crystal & symmetry & functional & result & lab value \\
\hline
RuAgO3 & Pmmm & MACE-MPA-0 (machine-learned potential) & modulus of rigidity (Hill average) 39.50 GPa; isotropic Young's modulus in the Voigt–Reuss–Hill (VRH) scheme 106.3 GPa; VRH Poisson's ratio 0.345; longitudinal sound velocity v_l (polycrystalline) 4.926 km s⁻¹; transverse elastic wave velocity in the polycrystal 2.395 km s⁻¹; θ_D from the mean sound velocity 346.2 K & - \\
As2 In2 O1 Rb2 & C2/m & SevenNet-l3i5+D3(BJ) (machine-learned potential) & modulus of rigidity (Hill average) 12.00 GPa; isotropic Young's modulus in the Voigt–Reuss–Hill (VRH) scheme 30.59 GPa; VRH Poisson's ratio 0.275; longitudinal sound velocity v_l (polycrystalline) 2.798 km s⁻¹; transverse elastic wave velocity in the polycrystal 1.558 km s⁻¹; θ_D from the mean sound velocity 171.8 K & - \\
Ca6 Mg2 N1 & Fm3̄m & PET-OMAD-S (machine-learned potential) & modulus of rigidity (Hill average) 13.65 GPa; isotropic Young's modulus in the Voigt–Reuss–Hill (VRH) scheme 34.67 GPa; second-order elastic constant C11 34.78 GPa; second-order elastic constant C12 20.33 GPa; second-order elastic constant C44 20.86 GPa; VRH Poisson's ratio 0.270 & - \\
Al5 As4 In2 P3 & R3m & PET-OMat-S (machine-learned potential) & modulus of rigidity (Hill average) 36.94 GPa; isotropic Young's modulus in the Voigt–Reuss–Hill (VRH) scheme 93.37 GPa; second-order elastic constant C11 120.5 GPa; second-order elastic constant C12 41.33 GPa; second-order elastic constant C13 33.98 GPa; second-order elastic constant C33 133.5 GPa & - \\
TaIrPtZn & I-4m2 & PET-OMat-S (machine-learned potential) & modulus of rigidity (Hill average) 88.58 GPa; isotropic Young's modulus in the Voigt–Reuss–Hill (VRH) scheme 235.7 GPa; second-order elastic constant C11 291.8 GPa; second-order elastic constant C12 213.5 GPa; second-order elastic constant C13 172.7 GPa; second-order elastic constant C33 393.0 GPa & - \\
Rb2NaGaI4 & P2/m & DFT (PBEsol) & modulus of rigidity (Hill average) 6.85 GPa; isotropic Young's modulus in the Voigt–Reuss–Hill (VRH) scheme 17.78 GPa; VRH Poisson's ratio 0.298; longitudinal sound velocity v_l (polycrystalline) 2.450 km s⁻¹; transverse elastic wave velocity in the polycrystal 1.313 km s⁻¹ & - \\
chalcopyrite CuGaTe₂ & I4̄2d & PET-OMAD-S (machine-learned potential) & modulus of rigidity (Hill average) 22.42 GPa; isotropic Young's modulus in the Voigt–Reuss–Hill (VRH) scheme 58.98 GPa; second-order elastic constant C11 71.36 GPa; second-order elastic constant C12 44.29 GPa; second-order elastic constant C13 43.94 GPa; second-order elastic constant C33 71.36 GPa & Young's modulus 60.4 GPa (chalcopyrite, ultrasound) \\
La1 Sc1 Zn2 & P4/mmm & PET-OMat-S (machine-learned potential) & modulus of rigidity (Hill average) 23.96 GPa; isotropic Young's modulus in the Voigt–Reuss–Hill (VRH) scheme 62.79 GPa; second-order elastic constant C11 67.63 GPa; second-order elastic constant C12 47.37 GPa; second-order elastic constant C13 46.95 GPa; second-order elastic constant C33 81.19 GPa & - \\
Cd3 Hg2 S1 Te4 & Imm2 & PET-OMAD-S (machine-learned potential) & modulus of rigidity (Hill average) 13.39 GPa; isotropic Young's modulus in the Voigt–Reuss–Hill (VRH) scheme 36.42 GPa; VRH Poisson's ratio 0.360; longitudinal sound velocity v_l (polycrystalline) 3.046 km s⁻¹; transverse elastic wave velocity in the polycrystal 1.426 km s⁻¹; θ_D from the mean sound velocity 150.1 K & - \\
C2 Ta1 V2 & C2/c & MACE-MPA-0 (machine-learned potential) & modulus of rigidity (Hill average) 116.7 GPa; isotropic Young's modulus in the Voigt–Reuss–Hill (VRH) scheme 304.8 GPa; VRH Poisson's ratio 0.306; longitudinal sound velocity v_l (polycrystalline) 6.743 km s⁻¹; transverse elastic wave velocity in the polycrystal 3.564 km s⁻¹; θ_D from the mean sound velocity 531.9 K & - \\
As4 Cd2 Si1 Sn1 & I4̄ & PET-OMAD-S (machine-learned potential) & modulus of rigidity (Hill average) 25.83 GPa; isotropic Young's modulus in the Voigt–Reuss–Hill (VRH) scheme 67.53 GPa; maximum zone-centre phonon frequency ω_max of the modelled cell 365.3 cm^-1; alloy formation enthalpy from the I4̄2d parent compounds CdSiAs₂ and CdSnAs₂ 2.295 meV per atom; VRH Poisson's ratio 0.307; longitudinal sound velocity v_l (polycrystalline) 4.148 km s⁻¹ & - \\
Ga2 In1 Sb3 & Pmm2 & PET-MAD-S 1.6 (machine-learned potential) & modulus of rigidity (Hill average) 25.53 GPa; isotropic Young's modulus in the Voigt–Reuss–Hill (VRH) scheme 64.45 GPa; VRH Poisson's ratio 0.262; theoretical Vickers hardness (H_v, empirical model) 3.855 GPa; longitudinal sound velocity v_l (polycrystalline) 3.778 km s⁻¹; transverse elastic wave velocity in the polycrystal 2.145 km s⁻¹ & - \\
Ba2Ca2Ag4AsP3 & Cm & DFT (PBEsol) & modulus of rigidity (Hill average) 36.56 GPa; isotropic Young's modulus in the Voigt–Reuss–Hill (VRH) scheme 91.74 GPa; maximum zone-centre phonon frequency ω_max of the modelled cell 282.6 cm^-1; alloy formation enthalpy from the P3̄m1 parent compounds BaCaAg₂As₂ and BaCaAg₂P₂ 2.306 meV per atom; VRH Poisson's ratio 0.255; longitudinal sound velocity v_l (polycrystalline) 4.379 km s⁻¹ & - \\
Br6 Cs2 Mg1 Sr1 & Fm3̄m & MACE-MPA-0 (machine-learned potential) & modulus of rigidity (Hill average) 9.82 GPa; isotropic Young's modulus in the Voigt–Reuss–Hill (VRH) scheme 25.39 GPa; second-order elastic constant C11 39.24 GPa; second-order elastic constant C12 11.02 GPa; second-order elastic constant C44 7.68 GPa; VRH Poisson's ratio 0.293 & - \\
C1 Mg1 Ti2 & P6₃/mmc & MACE-MPA-0 (machine-learned potential) & modulus of rigidity (Hill average) 50.48 GPa; isotropic Young's modulus in the Voigt–Reuss–Hill (VRH) scheme 132.5 GPa; second-order elastic constant C11 207.7 GPa; second-order elastic constant C12 107.0 GPa; second-order elastic constant C13 65.93 GPa; second-order elastic constant C33 178.5 GPa & - \\
Cs2 Ir3 Rb1 S6 & Cm & PET-MAD-S 1.6 (machine-learned potential) & modulus of rigidity (Hill average) 39.02 GPa; isotropic Young's modulus in the Voigt–Reuss–Hill (VRH) scheme 99.03 GPa; maximum zone-centre phonon frequency ω_max of the modelled cell 336.7 cm^-1; alloy formation enthalpy from the R3m parent compounds CsIrS₂ and RbIrS₂ 4.011 meV per atom; VRH Poisson's ratio 0.269; longitudinal sound velocity v_l (polycrystalline) 4.200 km s⁻¹ & - \\